Calculated properties

compound & symmetry & case & method & theoretical energy band gap [eV] \\
\hline
Nb₈Co(100) surface & I4/mmm & 4.8 Å slab & HSE06 hybrid DFT & 0.0 \\
ZrNbCGe & P-3m1 & (11-20) surface, 6.5 Å film & HSE06 hybrid DFT & 0.0 \\
CdGePAs & Cc & (010) surface, 4.1 Å film & HSEsol & 1.6 \\
Cu3Ga3S2O4 & P-1 & - & HSE06 hybrid DFT & 2.7 \\
Nb₂W₃Mo₆(110) surface & C2/m & 8.8 Å slab & rMS-RPBEl & 0.0 \\
Ni₂CuIn₂ & - & thin (112̄0)-oriented layer, with a thickness of about 8 Å, orientation given in the ordered crystal's own axes & HISS & 0.0 \\
Ta₈Nb(110) surface & I4/mmm & 13.9 Å slab & HSE06 hybrid DFT & 0.0 \\
vacancy-ordered double perovskite Rb₂PdI₆(111) surface & - & 12.8 Å slab & HSEsol & 0.8 \\